Calculated properties

Compound & Symmetry & Case & Theory & Remark & Only stable defect charge [e] \\
\hline
CuAu-I ordered InGaAs2 & P-4m2 & Sn on In's site, an ordered alloy & HSE06 hybrid DFT & shallow levels aren't counted & 1 \\
cubic gallium(III) arsenide & - & point defect Li$_\text{i}$ & HSE06 hybrid DFT & shallow levels aren't counted & 1 \\
α-stannous oxide & - & H$_\text{i}$–V$_\text{O}$ & HSE06 hybrid DFT & the atom fills the vacancy; shallow levels aren't counted & 1 \\
wurtzite zinc(II) oxide & - & Cl$_\text{O}$–Cl$_\text{O}$ & HSE06 hybrid DFT & shallow levels aren't counted & 2 \\
2H-MoS2 & P63/mmc & Nb on Mo's site & HSE06 hybrid DFT & shallow levels aren't counted & -1 \\
diamond cubic silicon & - & Si$_\text{i}$–Ga$_\text{Si}$ & HSE06 hybrid DFT & Ga_Si–Si_i(+1) has rearranged away from the named sites; shallow levels aren't counted & 1 \\
beta-gallium(III) oxide & C2/m & Sn$_\text{Ga}$–Al$_\text{Ga}$ & HSE06 hybrid DFT & shallow levels aren't counted & 1 \\
diamond-cubic germanium & - & point defect Si$_\text{Ge}$ & HSE06 hybrid DFT & shallow levels aren't counted & 0 \\
InGaZnO$_4$ (IGZO) & P2/m & Sn$_\text{In}$–Ga$_\text{Zn}$, compositionally ordered alloy & HSE06 hybrid DFT & shallow levels aren't counted & 2 \\
zinc-blende SiGe & F-43m & Ga on Si's site next to Sn on Ge's site, an ordered alloy & HSE06 hybrid DFT & shallow levels aren't counted & -1 \\
3C-silicon carbide & - & point defect C$_\text{Si}$ & HSE06 hybrid DFT & shallow levels aren't counted & 0 \\
wurtzite gallium(III) nitride & - & In$_\text{Ga}$–In$_\text{Ga}$ & HSE06 hybrid DFT & shallow levels aren't counted & 0 \\